Computed values

PbSc2O2 (I4/mmm) by DFT-r2SCAN -> excess of the states just below the Fermi level over those just above 12 %, density of states on the side that has fewer 0.17 per eV per atom
hexagonal CTi3 (P6_322) by DFT-r2SCAN -> excess of the states just below the Fermi level over those just above 37 %, density of states on the side that has fewer 0.69 per eV per atom
beta-AuTi3 by DFT-r2SCAN -> excess of the states just below the Fermi level over those just above 18 %, density of states on the side that has fewer 0.72 per eV per atom
triclinic Mg3ScSi8W6 (P1) by DFT-PBEsol -> excess of the states just below the Fermi level over those just above -41 %, density of states on the side that has fewer 0.21 per eV per atom